## Cr3Fe in Cmcm, -0.8% biaxial strain in the (001) plane
r2SCAN results
remark: doubtful: the cells may be in different spin or electronic states, so their differences needn't come from the stated change
density of states within about 0.2 eV of the Fermi level: 0.865 states/eV per atom

## Mn3Al2Sn in Cmmm
PBEsol+DMFT results
largest lasting moment of a d shell in the paramagnet: 2.471 μB
largest instantaneous moment of a d shell: 2.893 μB

## CuInSTe in R3m
PET-OMat-S (machine-learned potential) results
elastic constant C44: 14.71 GPa
Poisson's ratio (Hill average): 0.363
longitudinal speed of sound in a polycrystal: 3.622 km/s
transverse speed of sound in a polycrystal: 1.677 km/s
elastic Debye temperature: 188.1 K

## Y2Mn2Ga2B in C2/m
PET-OMat-S (machine-learned potential) results
lowest optical phonon at the zone centre (negative if imaginary): 100.5 cm⁻¹

## Co2Cu7 in P-31m, on the lattice of Co2Pt7
PBEsol results
net magnetic moment: 0.38 μB/atom

## MgMn3Te4 in P-43m
r2SCAN results
remark: not the ground state
net magnetic moment: 1.88 μB/atom

## ordered W0.5Mo0.5 in Cmm2, +3% biaxial strain in the (001) plane, other dimensions held
r2SCAN results
mean distance to the nearest neighbour: 2.765 Å
shortest distance from W to its first shell of neighbours: 2.761 Å
longest distance from W to its first shell of neighbours: 2.824 Å

## ZrTiSn2S8 in C2/m
LDA results
remark: doubtful: the gap is so narrow that the bands may be crossed or inverted
calculated band gap: 0.08 eV